First-principles data

When Cd$_3$Al$_2$Si$_3$O$_{12}$ garnet (at 300 kelvin) is calculated with r2SCAN, the lattice thermal conductivity including grain-boundary scattering (100 nm grains) is 3.5 W/m·K, the volumetric heat capacity at constant volume is 2.73 MJ/(m³ K), the heat-capacity-weighted relative anharmonic linewidth (% of phonon frequency) is 1.5 and the cubic force at classical thermal amplitudes (% of harmonic) is 13. When cubic magnesium arsenide (Ia$\bar{3}$, no. 206) (at 300 kelvin) is calculated with r2SCAN, the lattice thermal conductivity including grain-boundary scattering (100 nm grains) is 2.8 W/m·K. When Sr$_4$Mg$_6$F$_{19}$ (I23, no. 197) (at 300 kelvin) is calculated with r2SCAN (remark: metallic, and in good metals electrons carry most of the heat; the lattice part leaves out scattering by electrons, so may be too high), the lattice thermal conductivity including grain-boundary scattering (100 nm grains) is 1.1 W/m·K, the volumetric heat capacity at constant volume is 2.69 MJ/(m³ K), the heat-capacity-weighted relative anharmonic linewidth (% of phonon frequency) is 7.3 and the cubic force at classical thermal amplitudes (% of harmonic) is 22.